When K2NiVF6 (space group Fm-3m) is calculated with r2SCAN+U, the formation enthalpy is -2.87 eV/atom.

We ran HSE06 on TlAuSe2 (space group P4/mbm) and found that its computed Eg^dir is 1.07 eV, its calculated density is 8.17 g/cc and its decomposition energy ΔEd (compound minus competing phases) is 3 meV/atom.

When CaEu3N2 (space group R3m, #160) is calculated with r²SCAN (remark: the magnetic order is undecided), the net magnetization is 0.00 Bohr magnetons per atom.

We ran r²SCAN on LaRhPtSi (space group Cmcm) and found that its formation enthalpy is -1.28 eV/atom.

When Bi3SBr7 (space group P3m1, #156) is calculated with HSE06, the computed Eg^dir is 3.15 eV.

We ran HSE06 on Rb2CuScF6 (space group Fm-3m, #225) and found that its computed E_gap is 3.84 eV.

When K2CdGeO4 (space group I-4) is calculated with HSE06, the computed E_gap is 4.04 eV.

We ran r2SCAN+rVV10 on CaZn2Sb2 (space group P-3m1, #164) and found that its net magnetization is 0.00 Bohr magnetons per atom.